{"formula": "MoOF", "sg": "No. 156", "xc": "r2SCAN+U+rVV10 and HSE06", "ε(0)": 8}
{"formula": "InSiS3", "sg": "P-31m", "xc": "r2SCAN+rVV10", "average volume per atom [A^3/atom]": 22}
{"formula": "WO3", "sg": "P212121", "xc": "r2SCAN", "peak electromechanical coupling k² of the shear thickness mode [%]": 0.4, "max. e31,f (clamped film) [C/m²]": 0.33, "(e31,f²/ε)_max [GPa]": 0.3}
{"formula": "2H-molybdenum(IV) selenide", "case": "conduction electrons", "xc": "HSE06 with spin–orbit coupling", "maximum power factor divided by relaxation time at 300 K [×10¹⁰ W/(m K² s)]": 33, "maximum power factor divided by relaxation time at 600 K [×10¹⁰ W/(m K² s)]": 75, "maximum power factor divided by relaxation time at 900 K [×10¹⁰ W/(m K² s)]": 100}
{"formula": "Cs₂Te₃", "sg": "No. 36", "xc": "HSE06 with spin–orbit coupling", "intrinsic electron or hole concentration at 600 K [cm^-3]": 5.4e+15, "intrinsic electron or hole concentration at 900 K [cm^-3]": 3.2e+17}
{"formula": "Na3P3O6N3H3·H2O", "sg": "C2", "xc": "r2SCAN", "nearest-neighbour O–H distance [angstrom]": 0.98, "nearest-neighbour N–H distance [angstrom]": 1.02, "nearest-neighbour P–O distance [angstrom]": 1.50, "nearest-neighbour Na–O distance [angstrom]": 2.27}
{"formula": "Rb₃BiO₃", "sg": "No. 198", "xc": "r2SCAN", "remark": "signs depend on the cell's orientation", "Pockels tensor component r41 (electronic part) [pm/V]": 0.05}
{"formula": "TeSe3O", "sg": "P1", "xc": "HSE06 with spin–orbit coupling", "thermoelectric power of the undoped crystal at 900 K with density-of-states scattering [μV K⁻¹]": 714}